Relaxed structures from a DFT study of these cases:
- the reaction Sc* + Hacac(g) → Sc(acac)* + H* (on O) at a top Sc atom (originally bonded to 5 O) on bare bixbyite Sc2O3(111)
- a top Sc atom (originally bonded to 5 O) carrying 1 acac (the surface has 1 H on its O atoms) on bare bixbyite Sc2O3(111)

They can include metastable forms and reference structures, such as a clean host or a free molecule. Learned potentials proposed many of the starting structures, and made any amorphous part.

A slab (C5H8O74Sc48), relaxed in r2SCAN+rVV10 with the first 34 atoms held:
135
Lattice="13.8763 0 0 6.9381 12.0172 0 0 0 27.5" pbc="T T F"
O 6.898 2.085 6
O 8.621 4.931 6
O 5.295 5.001 6
O 10.243 1.831 6.31
O 3.403 2.231 6.31
O 7.169 7.955 6.31
O 14.059 1.939 6.417
O 8.526 10.889 6.417
O 19.044 11.206 6.417
O 15.714 4.765 6.463
O 10.146 8.044 6.463
O 15.769 11.226 6.463
Sc 6.938 4.006 6.726
Sc 1.949 0.896 6.787
Sc 12.126 1.24 6.786
Sc 6.74 9.881 6.786
Sc 5.207 1.409 6.898
Sc 10.053 3.804 6.898
Sc 5.555 6.804 6.898
Sc 8.414 1.132 7.011
Sc 13.979 3.92 7.026
Sc 3.711 4.165 7.011
Sc 8.689 6.721 7.011
Sc 10.282 9.968 7.026
Sc 17.368 10.146 7.026
O 13.538 6.071 7.293
Sc 15.597 6.64 7.262
Sc 11.828 7.207 7.261
O 15.726 8.689 7.293
O 12.365 9.275 7.293
Sc 14.204 10.188 7.261
O 12.027 3.328 7.557
O 18.856 8.752 7.557
O 10.745 11.954 7.557
O 6.599 0.075 7.74
O 3.708 6.272 7.731
O 10.5 5.677 7.751
O 5.373 3.081 7.993
O 8.527 3.111 8.001
O 6.921 5.828 8.003
O 12.209 0.861 8.772
O 1.582 0.982 8.772
O 7.029 10.126 8.779
O 14.19 3.933 9.035
O 10.178 9.767 9.046
O 17.256 10.33 9.032
O 8.811 0.71 9.195
O 3.154 4.036 9.168
O 8.847 7.276 9.215
O 15.414 6.806 9.294
O 12.044 7.292 9.295
O 14.178 9.96 9.295
Sc 19.067 9.263 9.544
Sc 12.36 2.893 9.573
Sc 15.892 8.834 9.642
Sc 12.177 9.356 9.612
Sc 10.204 11.901 9.589
Sc 0.012 0.001 9.749
Sc 13.581 5.866 9.682
Sc 6.928 0.003 9.772
Sc 10.416 6.01 9.795
Sc 17.336 6.004 9.76
Sc 1.759 2.737 9.948
Sc 10.625 0.143 9.962
Sc 8.62 2.652 9.963
Sc 4.909 3.208 9.968
Sc 7.255 6.138 9.961
Sc 8.444 9.126 10.004
O 6.629 2.037 10.264
O 8.774 4.723 10.301
O 5.381 5.28 10.304
O 11.972 4.732 10.403
O 17.661 8.003 10.372
O 11.996 11.298 10.384
O 6.607 8.085 10.529
O 3.556 1.718 10.552
O 10.608 2.214 10.57
O 13.749 1.833 10.745
O 19.292 10.995 10.765
O 8.6 11.158 10.781
O 13.925 6.163 11.646
O 12.286 8.908 11.583
O 15.563 9.05 11.674
O 15.687 3.292 11.845
O 17.078 5.786 11.816
O 14.182 11.962 11.848
O 10.31 6.329 11.863
O 17.087 11.877 11.908
O 8.784 8.701 12.018
O 5.145 3.362 12.176
Sc 6.55 1.859 12.293
O 8.411 2.743 12.25
Sc 8.987 4.801 12.311
Sc 5.185 5.379 12.327
O 7.256 5.95 12.325
Sc 17.043 7.738 12.476
Sc 6.855 8.094 12.524
Sc 10.39 1.977 12.602
Sc 12.158 5.273 12.578
Sc 12.329 10.93 12.567
Sc 3.381 2.118 12.707
Sc 14.06 2.16 12.731
Sc 10.765 8.206 12.681
Sc 18.945 11.221 12.721
Sc 8.691 10.827 12.779
Sc 15.487 10.789 12.781
Sc 15.374 5.071 12.895
Sc 13.881 7.997 12.853
O 1.736 0.861 13.145
O 4.968 0.854 13.094
O 12.258 1.114 13.144
O 10.659 3.904 13.095
O 5.058 7.332 13.082
O 6.732 10.09 13.178
O 13.633 4.04 13.342
O 10.546 10.192 13.278
O 15.542 7.039 13.626
O 12.202 7.09 13.591
O 13.849 9.956 13.592
O 17.334 9.822 13.775
O 2.969 3.835 14.039
O 9.327 0.422 14.276
H 3.095 3.852 14.99
C 17.446 9.844 15.086
H 4.7 8.064 15.277
C 9.968 0.259 15.36
H 16.859 7.889 15.537
H 11.127 1.993 15.655
C 17.715 8.545 15.747
C 17.343 11.013 15.827
C 10.293 1.484 16.154
H 9.445 2.17 16.153
H 17.85 8.648 16.821
H 17.643 10.954 16.864
H 10.598 1.255 17.173
